Simulation summary

| compound | symmetry | case | method | RPBE molecular adsorption energy of N2 [eV] |
|---|---|---|---|---|
| vanadium rhenium ruthenium germanide V3ReRu4Ge2 | R-3m | (0001) surface plane | RPBE | -0.49 |
| LaRu2BeGa2 intermetallic | P4/mmm | (001) surface plane | RPBE | -0.19 |
| ThRuSn intermetallic | Pnma | (101) surface plane | RPBE | -0.47 |
| Ca2AgGa | Amm2 | (001) surface | RPBE | -0.15 |
| lithium strontium phosphide Li2Sr3P2 | R-3m | (0001) surface plane | RPBE | -0.26 |
| lutetium osmium germanide LuOsGe | P-62m | (11-21) surface plane | RPBE | -0.42 |
| tungsten technetium phosphide W4TcP5 | C2 | (100) surface plane | RPBE | -0.52 |
| Er2MgNi2 | Cmmm | (010) surface | RPBE | -0.73 |
| Th2Ir2Pb | Cmmm | (010) surface | RPBE | -0.14 |
| CePtGa2 intermetallic | Cmcm | (010) surface plane | RPBE | -0.20 |
| LaNiGa2 | Cmcm | (131) surface | RPBE | -0.36 |
| LaAuSi | I41md | (112) surface | RPBE | -0.16 |
| NdNiAl | Pnma | (101) surface | RPBE | -0.69 |
| Tb2NiIr intermetallic | Pmc21 | (011) surface plane | RPBE | -0.58 |
| Gd2Ru2Al intermetallic | C2/c | (11-1) surface plane | RPBE | -1.06 |
| La2Rh2Pb intermetallic | P4/mbm | (201) surface plane | RPBE | -0.09 |